RbNaPtC6N6 (P312) by DFT (PBEsol) → volume 20 Å³ per atom